First-principles data

formula; symmetry; case; theory; remark; result; expt.
Ca3AlGa2Si2NbO14; C2; -; DFT-PBEsol; -; ΔHf -2.82 eV per atom; -
SnPbSi2O8; C2/m; -; AM05; -; computed band-gap energy 1.06 eV; -
Ba2InPO6; Fm-3m; -; SevenNet-0 (machine-learned potential); -; cell volume per atom 12.9 Å³/atom; -
NbPtSi; P4/nmm; -; DFT-PBEsol; without LO-TO splitting; highest-frequency Γ mode without LO–TO splitting 437 cm-1; -
Hg4BeS4Se; R3m; -; MACE-MPA-0 (machine-learned potential); -; frequency of the lowest Γ-point optical mode (negative values denote imaginary frequencies) 19.79 cm-1; -
Fr2NbSeICl4; I4mm; -; DFT (r2SCAN); -; ΔHf -1.71 eV per atom; -
rock-salt SnTe; Fm-3m; -; DFT-PBEsol; -; computed band-gap energy 0.00 eV; band gap 0.18 eV (NaCl type, at L)
SrZnSi; P63/mmc; at the lattice parameters of BaZnSi; TM; -; density of states within about 0.2 eV of the Fermi energy 0.330 states/eV per atom; -
BeCuAuSiSe4; I-4; -; hybrid DFT (HSE06); -; ΔHf -0.40 eV per atom; -
PbSi2CGe2; P3m1; -; PET-OMat-S (machine-learned potential); -; frequency of the lowest Γ-point optical mode (negative values denote imaginary frequencies) 54.30 cm-1; -
RbAlPH; P63mc; biaxially strained by +3% in the (0001) plane; DFT-PBEsol; -; cell volume per atom 22.2 Å³/atom; -
ZrGaIn2; I4/mmm; -; hybrid DFT (HSE06); -; "density of states within about 0.2 eV of the Fermi energy 0.246 states/eV per atom; Fermi velocity averaged over the Fermi surface 8.620 10⁵ m/s; modulus of rigidity (Hill average) 65.35 GPa; Young's modulus (Voigt–Reuss–Hill average) 158.9 GPa; single-crystal elastic constant C11 162.8 GPa; single-crystal elastic constant C12 86.28 GPa"; -
TiZrPtSe6; P312; -; vdW-DF2; -; cell volume per atom 26.5 Å³/atom; -
K2PbSTe; P21/m; [100], [010] shear strain component = +3.6%; DFT (r2SCAN); -; static dielectric constant ε0 9.3; -
Cd3Al3Sb3SO2; Cm; -; SevenNet-l3i5 (machine-learned potential); -; cell volume per atom 24.3 Å³/atom; -
Lu3Ag2Al; P-3m1; -; DFT-PBEsol; -; cell volume per atom 21.5 Å³/atom; -
Fe5Rh; C2/m; -; optB86b-vdW; -; "density of states within about 0.2 eV of the Fermi energy 0.766 states/eV per atom; spin polarisation of the electronic states near the Fermi level 7.32 %; largest local spin magnetic moment μ_spin 2.646 Bohr magnetons"; -
TaNb2Mo3; Amm2; -; hybrid DFT (HSE06); -; density of states within about 0.2 eV of the Fermi energy 0.551 states/eV per atom; -
Ga2AlBAs4; P3m1; -; PET-OMat-S (machine-learned potential); -; "modulus of rigidity (Hill average) 43.08 GPa; Young's modulus (Voigt–Reuss–Hill average) 107.5 GPa; single-crystal elastic constant C11 125.4 GPa; single-crystal elastic constant C12 44.28 GPa; single-crystal elastic constant C13 32.99 GPa; single-crystal elastic constant C33 169.8 GPa"; -
AuSnSb; P3m1; -; hybrid DFT (HSE06); -; ΔHf -0.03 eV per atom; -
InAlZn2; P4/mmm; -; DFT-PBEsol; -; "crystallographic density Dx 6.471 g cm⁻³; average nearest-neighbor distance 2.808 angstrom; unit-cell edge length a 2.943 angstrom; c 8.074 angstrom; mean distance between the zinc site and the 13 closest atoms 2.972 angstrom"; -
TiCoGe; P-62m; under uniaxial strain of -3.6% in the [11-20] direction; r2SCAN+rVV10; -; net spin moment 0.15 Bohr magnetons per atom; -
TaCu2; I4/mmm; -; optPBE-vdW; -; density of states within about 0.4 eV of the Fermi energy 0.743 states/eV per atom; -
Sr2Zn3Al; Cm; -; DFT (LDA); -; "density of states within about 0.2 eV of the Fermi energy 0.586 states/eV per atom; direction-averaged Drude plasma frequency 3.581 eV; mean ρ0 × λ over crystal directions 20.67 10⁻¹⁶ Ω m²"; -